{"formula": "C₂Mo₃", "sg": "P4/mbm", "xc": "DFT-r2SCAN", "formation energy [eV/atom]": 0.2, "measured": "C2Mo3 (phase not stated): formation enthalpy = -64 kJ/mol, or -0.133 eV/atom"}
{"formula": "BiCr₂Te₆", "sg": "P3̄1m", "case": "FM spin arrangement", "xc": "DFT-PBEsol", "formation energy [eV/atom]": -0.1}
{"formula": "GaSSbZn", "sg": "R3m", "xc": "DFT-PBEsol", "formation energy [eV/atom]": -0.4}
{"formula": "Ag₄Ga₄SSeTe₆", "sg": "Pm", "xc": "DFT-PBEsol", "formation energy [eV/atom]": -0.2}